With r²SCAN, we obtain for an O atom (of a hydroxyl; neighbours Ga at 1.89 Å (which has 4 O), Ga at 2.15 Å (5 O); H at 0.999 Å; 1.0 Å from the defect) at interstitial H (charge +1; as a hydroxyl; nearest metals Ga at 2.4 Å, Zn at 2.6 Å, Zn at 2.6 Å, Ga at 2.6 Å and Zn at 2.7 Å) in gallium zinc oxide (amorphous, 1 Ga per 1 Zn) (remark: not checked against measurements; a learned potential made the glass; without the cell's charged background, about 0.2 eV higher per unit of positive charge; with the core hole its sign may differ) an O 1s binding energy shift without final-state effects, relative to the O average in the defect-free film of 0.71 eV and a change in the atom's initial-state O 1s binding energy on introducing the defect of 1.40 eV.

With r²SCAN, we obtain for an O atom (neighbours Ga at 1.85 Å (which has 4 O), Zn at 1.90 Å (3 O), In at 2.15 Å (5 O); 2.75 Å from the defect) at an O vacancy holding one H (charge +1; as H on metal; the missing O was bonded to 1 In, 1 Ga and 1 Zn; nearest metals Ga at 1.9 Å, Zn at 1.9 Å, In at 2.2 Å, Ga at 3.5 Å and Ga at 3.5 Å) in amorphous InGaZnO4 generated with a cooling rate of 3 K/ps (remark: not checked against measurements; a learned potential made the glass; without the cell's charged background, about 0.2 eV higher per unit of positive charge; with the core hole its sign may differ) an O 1s binding energy shift without final-state effects, relative to the O average in the defect-free film of 0.33 eV and a change in the atom's initial-state O 1s binding energy on introducing the defect of 0.42 eV.